DFT results

At the r2SCAN molecular dynamics level, the recoil ejection of CuF from the surface of initially clean Cu(111) surface with F at a coverage of 1.5 × 10¹⁴ cm⁻² (kick along the outward normal to the group CuF as a whole with ligands that it shared with its neighbours, which has 9 Cu-Cu and 2 F-Cu bonds to the surface and whose Cu lies 1.40 Å below the highest atom, 0.66 nm² cell at 0 K, one trajectory after a recoil of 5.423 eV) (remark: may be off, as the trajectory didn't conserve energy well) shows a greatest force pulling the CuF back of 1.73 eV/Å, a rise of the CuF at the greatest force of 0.790 Å, an angle of its flight from the normal (as the CuF comes clear) of 6 degrees, a kinetic energy of its lateral motion (as the CuF comes clear) of 0.01 eV, a kinetic energy of its rotation and vibration (as the CuF comes clear) of 0.08 eV and a kinetic energy of the slab (as the CuF comes clear) of 0.29 eV.